{"formula": "orthorhombic BaPdScS3", "sg": "Cmcm, no. 63", "xc": "r²SCAN", "elastic stiffness C11 [GPa]": 104, "elastic stiffness C13 [GPa]": 36.7}
{"formula": "monoclinic Pd4Zn3In2", "sg": "C2/m, no. 12", "xc": "r²SCAN", "elastic stiffness C44 [GPa]": 31.8, "elastic stiffness C25 [GPa]": -10.4, "elastic stiffness C35 [GPa]": -10.6}
{"formula": "monoclinic V2W2Al", "sg": "C2/m, no. 12", "xc": "r²SCAN", "elastic stiffness C35 [GPa]": -5.8}
{"formula": "hexagonal Zr2TiAl3", "sg": "P63/mmc, no. 194", "xc": "r²SCAN", "elastic stiffness C13 [GPa]": 74.3, "elastic stiffness C33 [GPa]": 200}